r²SCAN+rVV10 with HSE06 band edges gives a Pd substitutional on W (PdW) in 2H-WSe2 [No. 194] (in the growth limit that most favours this defect) an energy of defect formation with the Fermi level at the gap centre of 2.78 eV.
r²SCAN with HSE06 band edges predicts that a Cl substitutional on O (ClO) in In2Ra2O5 [No. 46] (Wyckoff 8c, x = 0.14, y = 0.05, z = 0.48, in the chemical potential limit that most favors the defect) has an energy of defect formation with the Fermi level at the gap centre of 0.64 eV.
r²SCAN with HSE06 band edges predicts that a Ba-on-Na antisite (BaNa) in BaNaP3O9 [No. 19] (in the growth limit that most favours this defect) has an energy of defect formation with the Fermi level at the gap centre of 0.79 eV.
r²SCAN with HSE06 band edges gives a Nb substitutional on W (NbW) in WCaBa2O6 [No. 87] (in the growth limit that most favours this defect) (remark: further charges may be stable) an energy of defect formation with the Fermi level at the gap centre of -0.14 eV.
r²SCAN with HSE06 band edges predicts that a La substitutional on Ba (LaBa) in BaGeOF4 [No. 57] (in the growth limit that most favours this defect) (remark: further charges may be stable) has an energy of defect formation with the Fermi level at the gap centre of 0.74 eV.
r²SCAN with HSE06 band edges predicts that Al on Hf's site in HfTiO4 [I41/a] (in the growth that favours it most) has an energy of defect formation with the Fermi level at the gap centre of 0.98 eV.
r²SCAN with HSE06 band edges gives Mg on Ga's site in wolframite-type GaTaO4 [P2/c] (in the growth that favours it most) an energy of defect formation with the Fermi level at the gap centre of 0.24 eV.
r²SCAN with HSE06 band edges gives a Mn substitutional on Ga (MnGa) in AlGa7As8 [No. 216] (Wyck. 4a, frac. coords. 0 0 0, most defect-favoring growth limit) (remark: further charges may be stable) an energy of defect formation with the Fermi level at the gap centre of 0.62 eV.
r²SCAN with HSE06 band edges gives a Ge-on-Al antisite (GeAl) in Al2SrGeO6 [No. 15] (in the growth limit that most favours this defect) (remark: further charges may be stable) an energy of defect formation with the Fermi level at the gap centre of -0.33 eV.
r²SCAN with HSE06 band edges gives Al on Ti's site in Ti2SnO6 [P-31m] (in the growth that favours it most) (remark: further charges may be stable) an energy of defect formation with the Fermi level at the gap centre of 0.79 eV.
r²SCAN with HSE06 band edges gives a vanadium substitutional on Zr in Ti7Zr5O24 [No. 7] (Wyck. 2a, frac. coords. 0 0.08 0, most defect-favoring growth limit) (remark: further charges may be stable; Its formation energy is below zero at every Fermi level, so either the crystal takes up this defect in bulk, or a competing phase that would limit it isn't listed) an energy of defect formation with the Fermi level at the gap centre of -0.69 eV.
r²SCAN with HSE06 band edges gives a Gd substitutional on In (GdIn) in In2Cu2SeS3 [No. 5] (in the growth limit that most favours this defect) an energy of defect formation with the Fermi level at the gap centre of 1.14 eV.
r²SCAN with HSE06 band edges gives a native Nb interstitial (Nb(i)) in monoclinic NbInO4 (in the growth limit that most favours this defect) an energy of defect formation with the Fermi level at the gap centre of -0.88 eV.
r²SCAN with HSE06 band edges predicts that a W substitutional on Sb (WSb) in BiBaSbO6 [No. 163] (equilibrated with the crystal's decomposition phases) has an energy of defect formation with the Fermi level at the gap centre of 0.64 eV.
r²SCAN with HSE06 band edges predicts that an Al substitutional on Sn (AlSn) in SnGe3O8 [No. 71] (in the growth limit that most favours this defect) (remark: further charges may be stable) has an energy of defect formation with the Fermi level at the gap centre of 0.41 eV.
r²SCAN with HSE06 band edges gives a Si interstitial (Si(i)) in anatase (TiO2) (in the growth limit that most favours this defect) (remark: further charges may be stable) an energy of defect formation with the Fermi level at the gap centre of -6.21 eV.
r²SCAN+rVV10 with HSE06 band edges predicts that interstitial Sr in SrCaSe2 [P4/nmm] (in the growth that favours it most) (remark: further charges may be stable) has an energy of defect formation with the Fermi level at the gap centre of 1.24 eV.